{"formula": "rhombohedral Ti2Mo3(11-20) surface", "sg": "R-3m", "case": "11.0 Å thick", "xc": "r²SCAN+SOC", "work function Φ [eV]": 4.64}